Simulation summary

TiMoAl6 [P4/mmm], Ge substituting for Al (next to 8 Al and 4 Ti), 1 in 24 by r2SCAN meta-GGA → density of states within about 0.4 eV of the Fermi energy 0.323 states/eV per atom
rhombohedral Ge2Bi2S2Te3 [R3m], neutral Te vacancy (VTe) (next to 6 Bi), 36-atom supercell, referenced to the pure elements by HSE06 hybrid DFT (remark: doubtful: it includes the strain energy of another functional's geometry) → defect formation enthalpy ΔHf 1.74 eV
MnPtPd2 [P4/mmm], neutral Pt-on-Mn antisite, 32-atom cell by DFT (PBEsol) → mean outward displacement of first-shell atoms from the defect site 0.016 Å, maximum host-atom displacement 0.021 Å
trigonal NbMoN [P3m1] by DFT (PBEsol) → min. optical phonon freq. at Γ (imag. as negative) 130.3 1/cm
cubic Co3Si [Fm-3m], substitutional Ge on the Si site (GeSi), 1 out of 8 by r2SCAN meta-GGA → density of states within about 0.4 eV of the Fermi energy 0.655 states/eV per atom, electron spin polarization in an energy window around EF -49.06 %, net spin magnetization integrated over the cell 34.75 Bohr magnetons, max. atomic spin moment ms 1.870 Bohr magnetons
trigonal TiSnS3Se [P3m1] by rev-vdW-DF2 → theoretical highest occupied to lowest unoccupied eigenvalue gap 0.000 eV
tetragonal Hf2ZrC3 (110) surface [I4/mmm], 9.3 Å thick film by DFT-LDA → electron work function 4.27 eV
trigonal VTaNbC3 [P3m1], neutral Ta-on-Nb antisite defect (Ta(Nb)) (site 2 of 2), supercell of 48 atoms by HSE06 hybrid DFT (remark: doubtful: the cell may not be fully relaxed) → density of states within about 0.4 eV of the Fermi energy 0.323 states/eV per atom